{"compound": "clean (111)-oriented Cu2O surface", "system": "surface Cu atom (bonded to O; 1.1 Å below the adsorbate-free surface's top heavy atom; one of 4 alike) beside reacted 1,3-dimethylimidazol-2-ylidene (turned into C5H8N2O (with O from the slab, with no bond to the surface)), adsorption density 0.81 nm⁻²", "method": "PBEsol ΔSCF on r2SCAN+rVV10 geometries", "remark": "its lab check passed, but had no case like this; another termination may be more stable; the surface is metastable, as it has a lower form; includes a rearrangement of the slab; other products may be lower; less sure for a transition metal in a compound", "XPS chemical shift of Cu 2p3/2 from the substrate component [eV]": 0.17}